DFT results

Ag2Cu5 (I4/mmm), (100) facet, d_slab = 4.1 Å
functional: HSE06
remark: doubtful: it includes the strain energy of another functional's geometry
E_surf: 1.2 J/m²

In2Ga2S5Se (C2), (100) facet, d_slab = 13.9 Å
functional: LDA
remark: doubtful: the cells may differ in a second way, such as a distortion that only some of them made, so their differences needn't come from the stated change
computed direct gap Eg,dir: 0.694 eV